Computed values

Within r2SCAN meta-GGA, indium(III) arsenide (InAs) (space group F-43m) ((111)[11-2] shear with a fixed superimposed hydrostatic pressure of 4 GPa, other stresses relaxed to their hydrostatic values, stress and strain in excess of the hydrostatic preload) is found to have a separation of the indium–arsenic neighbours most extended by the load when sheared to 17.5% strain of 2.614 Å, a separation of the indium–arsenic neighbours most extended by the load when sheared to 21% strain of 2.619 Å, a separation of the indium–arsenic neighbours most extended by the load when sheared to 24.5% strain of 2.625 Å, a separation of the indium–arsenic neighbours most extended by the load when sheared to 28% strain of 2.631 Å, a separation of the indium–arsenic neighbours most extended by the load when sheared to 31.5% strain of 2.637 Å and a separation of the indium–arsenic neighbours most extended by the load when sheared to 35% strain of 2.644 Å.